Computed values

MgIrCuGa (space group F-43m) / MACE-MPA-0 (machine-learned potential) (remark: without LO-TO splitting) / highest zone-center phonon: 293 cm⁻¹